Calculated properties

1. VSnO$_{4}$ (space group I4$_{1}$md, #109), moments alternating up-down-up-down: PBEsol+U net magnetic moment μ 0.0 μ_B/atom